Computed values

At the HSE06 level, rhombohedral Na1 Se2 Y1 (R-3m) shows a calculated direct band gap of 3.75 eV.
At the HSE06+D3 level, GeTe2 (I-42d) shows a calculated direct band gap of 1.00 eV, a crystal density of 5.86 g/cc and an E_compound − E_competing phases of 53 meV per atom.